[r2SCAN+rVV10] clean In₀.₅Ga₀.₅As(110) surface, etch step *Ga + *AsH2 + HCl(g) → *Ga-Cl + AsH3(g) (HCl turning AsH2 into AsH3, with its Cl going to Ga; once the site has reacted with 2 HCl), lateral cell size: 1.46 nm² (remark: the alloy is an ordered stand-in): length of the new gallium–chlorine bond in the reaction product = 2.21 Å